Calculated properties

Rh(211) with adsorbed CH2CHCHC
functional: rev-vdW-DF2
shortest C–Rh bond length between adsorbate and surface: 1.99 Å
d_max(C-C) within the adsorbate: 1.45 Å
C-H bond length of the adsorbed species: 1.10 Å

cubic Al3Sc (scandium trialuminide) [Pm-3m, No. 221], (110) surface plane, outer planes as cut: AlSc/Al2/AlSc/Al2 at depths of 0.0/1.4/2.9/4.3 Å
functional: optB88-vdW//rev-vdW-DF2
remark: not checked against measurements
surface energy (at mid-range chemical potentials): 1.61 J/m2

the gas-phase reaction W(PF3)3 → W(PF3)2 + PF3
functional: a collision-limit estimate on PBE0-D3(BJ)
remark: not checked against measurements
upper-limit estimate of log10(k∞ / s⁻¹) at T = 200 °C: -10.2
upper-limit estimate of log10(k∞ / s⁻¹) at T = 300 °C: -4.7
upper-limit estimate of log10(k∞ / s⁻¹) at T = 400 °C: -0.8

reaction CH2CH* + O* → C2H2* + OH* on the Ru(10-11) surface
functional: rev-vdW-DF2
stretched C-H bond length in the TS geometry (bond breaking): 1.40 Å
dTS(H-O), forming bond: 1.37 Å
TS imaginary mode frequency with a frozen slab (absolute value): 1489 cm⁻¹
net Bader charge of the adsorbate at the transition state: -1.20 e
ZPE difference between transition state and initial state: -0.15 eV

the aqueous cleavage of the Si-N bond of Si(NH2)3-NHSiH3 (a cluster model of silicon nitride) by HF, 3 further explicit waters, etchant at 1 mol/L, associative path
functional: ωB97M-V/C-PCM//B3LYP-D4
remark: this method missed its lab check
Gibbs free energy of the product complex relative to the separated reactants at 25 °C: -73.0 kJ/mol

CHOH_ad → COH_ad + H_ad on RhSi(011) (MnP-type, Si-terminated, axes b < a < c)
functional: rev-vdW-DF2
stretched C-H bond length in the TS geometry (bond breaking): 1.59 Å
TS imaginary mode frequency with a frozen slab (absolute value): 754 cm⁻¹
net Bader charge of the adsorbate at the transition state: -0.77 e
ZPE difference between transition state and initial state: -0.16 eV

gas-phase dissociation InF3(PMe3)⁻ → InF2(PMe3)⁻ + F
functional: ωB97M-V//ωB97X-D3(BJ)
remark: not checked against measurements
energy of dissociation at 0 K: 3.52 eV

hydroxyl-covered (0001) face of alpha-Al2O3 with 15.3 bridged OH groups/nm², band of the Mo-O stretch of O bonded to Al and Mo (one mode per cell) at the reacting site before the step O-H* + O-MoF5* → (O)2MoF4* + HF (earlier: MoF6 binds at O-H and loses F as HF), slab model with a cell area of 1.4 nm²
functional: rev-vdW-DF2
remark: not checked against measurements
out-of-plane IR intensity per cell: 41 km/mol